Ba-In-Al compound Ba3In3Al2 [Cmcm, No. 63] | DFT (r2SCAN) | Ba 5p PDOS per atom integrated over occupied states 5.9 | mean energy of the filled barium 5p states measured from the Fermi level -13.89 eV | In 5s PDOS per atom integrated over occupied states 1.3 | mean energy of the filled indium 5s states measured from the Fermi level -5.23 eV | In 5p PDOS per atom integrated over occupied states 2.6 | mean energy of the filled indium 5p states measured from the Fermi level -1.65 eV
NbN (niobium nitride) [I41md, No. 109] | DFT (r2SCAN) | Nb 4d PDOS per atom integrated over occupied states 3.5 | VBM-referenced center of mass of the occupied Nb 4d partial DOS -3.48 eV | N 2p PDOS per atom integrated over occupied states 4.1 | VBM-referenced center of mass of the occupied N 2p partial DOS -5.08 eV
Ac-Ag compound AcAg2 [P6/mmm, No. 191] | DFT (r2SCAN) | Ac 6d PDOS per atom integrated over occupied states 2.3 | mean energy of the filled actinium 6d states measured from the Fermi level -2.23 eV | Ac 5f PDOS per atom integrated over occupied states 0.3 | mean energy of the filled actinium 5f states measured from the Fermi level -2.51 eV | Ag 4d PDOS per atom integrated over occupied states 9.8 | mean energy of the filled silver 4d states measured from the Fermi level -5.11 eV
Ba2TbOsO6 [Fm-3m] | DFT (r2SCAN) | conduction-band effective mass 0.75 m_0
Ir-Pd-Al compound IrPd2Al4 [Cmmm, No. 65] | DFT (r2SCAN) | electronic density of states at the Fermi level N(E_F) 0.27 per eV per atom
La-Mg-Pd-In compound La3Mg3Pd2In [P-62m, No. 189] | DFT (r2SCAN) | ε′(633 nm) -6.6 | Im(ε) at 633 nm 21
Rb3CuBr5 (rubidium copper bromide) [Ibam, No. 72] | r²SCAN+rVV10 | conduction-band effective mass 15.00 m_0
CdFeTeO6 [P42nm] | r²SCAN+U | mean net atomic charge of Cd from Bader analysis 1.44 e | mean net atomic charge of Fe from Bader analysis 2.01 e | mean net atomic charge of Te from Bader analysis 3.44 e | mean net atomic charge of O from Bader analysis -1.15 e
Y-Ni-Zn compound YNiZn3 [P21/m, No. 11] | DFT (r2SCAN) | C_abs/V of a small sphere in water (400–700 nm) 23 μm²/μm³ | C_abs/V of a small sphere in water (700–1350 nm) 3.9 μm²/μm³
TaRhB (tantalum rhodium boride) [Cmcm, No. 63] | DFT (r2SCAN) | net magnetic moment μ 0.0 μB/atom
EuOBr [P4/nmm, No. 129] | r²SCAN+rVV10 | mean Bader basin volume V_Bader of Eu 16.2 Å³ | mean Bader basin volume V_Bader of O 12.2 Å³ | mean Bader basin volume V_Bader of Br 33.0 Å³
ScNi4Ge2 (scandium nickel germanide) [P42/mnm, No. 136] | DFT (r2SCAN) | Fermi-level DOS projected onto Sc 3d orbitals (per eV per Sc atom) 1.06 | Fermi-level DOS projected onto Ni 3d orbitals (per eV per Ni atom) 0.93 | Fermi-level DOS projected onto Ge 4s orbitals (per eV per Ge atom) 0.034 | Fermi-level DOS projected onto Ge 4p orbitals (per eV per Ge atom) 0.56